Formula & System & Method & Remark & Bond dissociation energy at 0 K [eV] \\
\hline
the gas-phase dissociation WF → W + F & - & ωB97M-V//ωB97X-D3(BJ) & not checked against measurements; a ground state's spin is unsure & 5.46 \\
loss of NO from Fe(CO)(NO)2 to give Fe(CO)(NO) in the gas phase & - & B2GP-PLYP-D3(BJ)//ωB97X-D3(BJ) & not checked against measurements & 1.82 \\
cleavage of the CF3CF2CH2O–H bond in gas-phase C2F5CH2OH & parent molecule: 2,2,3,3,3-pentafluoro-1-propanol & B2GP-PLYP-D3(BJ)//ωB97X-D3(BJ) & not checked against measurements & 4.45 \\
gas-phase dissociation SbMe2(SMe) → SbMe2 + SMe & - & ωB97M-V//ωB97X-D3(BJ) & not checked against measurements & 2.51 \\
the gas-phase dissociation Al(SiMe3)Cl → Al(SiMe3) + Cl & - & PBE0-D3(BJ)//ωB97X-D3(BJ) & not checked against measurements & 4.16 \\
the gas-phase dissociation Ta(O)Me → TaO + CH3 & - & PBE0-D3(BJ)//ωB97X-D3(BJ) & not checked against measurements & 2.76 \\
the gas-phase dissociation RhCl(OH) → Rh(OH) + Cl & - & r²SCAN-D4//ωB97X-D3(BJ) & not checked against measurements & 3.72 \\
gas-phase dissociation Sn(OH)(Me-amd) → Sn(Me-amd) + OH & Me-amd: N,N'-dimethylacetamidinato & PBE0-D3(BJ)//ωB97X-D3(BJ) & not checked against measurements & 3.78 \\
cleavage of the BH–Cl bond in gas-phase BHCl & - & r²SCAN-D4//ωB97X-D3(BJ) & not checked against measurements & 4.97 \\
gas-phase dissociation Et2O → OEt + C2H5 & parent molecule: diethyl ether & ωB97M-V//ωB97X-D3(BJ) & not checked against measurements; a structure keeps a stray imaginary mode & 3.52 \\
the gas-phase dissociation GaH2(SiMe3) → GaH(SiMe3) + H & - & r²SCAN-D4//ωB97X-D3(BJ) & not checked against measurements & 3.20 \\
cleavage of the TaCl2Br2–Br bond in gas-phase TaCl2Br3 & - & r²SCAN-D4//ωB97X-D3(BJ) & not checked against measurements & 3.05 \\